AlN(10-10) with coadsorbed OH and H, one on each first-layer Al and N atom, respectively, intact adsorbed Hf(NMe2)4, coverage 1.08 × 10¹⁴ cm⁻² by r2SCAN on r2SCAN+rVV10 geometries (remark: the surface is metastable, as it has a lower form; at best metastable, as a reacted form is lower) -> vacuum-level shift upon adsorption (vs. the adsorbate-free surface) 0.27 eV
Si-Si oxidation in the Si(SiH3)(OH)2-SiH3 silicon cluster model by H2O2(aq), single-step oxidation, etchant concentration 1 mol L⁻¹, no added explicit H2O by LC-ωPBE-D3(BJ)/SMD//B3LYP-D4 (remark: this method missed its lab check; the change with temperature is unreliable) -> base-10 logarithm of the per-bond Eyring rate in s⁻¹ at 80 °C and an etchant concentration of 1 mol L⁻¹ -12.3
MoN [No. 62], B_i center, most stable site, B taken from α-rhombohedral B by r2SCAN+rVV10 on rescaled r2SCAN geometries (remark: not checked against measurements; the defect's cell may have distorted, which slightly raises its energy) -> solution energy E_sol excluding zero-point energy 3.49 eV
polar orthorhombic (Pca21) Hf0.5Zr0.5O2 with Ca on 6.25% of the cation sites and compensating vacancies on 3.12% of the O sites, (111) film at 0% biaxial strain, one quasi-random Hf15Zr15Ca2O62 cell, uniform polarization reversal with the polar and spacer layers swapping roles by DFT-PBEsol (remark: not checked against measurements) -> polarization switching barrier 53.9 meV per formula unit, energy difference between the reversed and initial states at fixed dopant positions 44.1 meV per formula unit, half the switched polarization along c 45.3 μC/cm²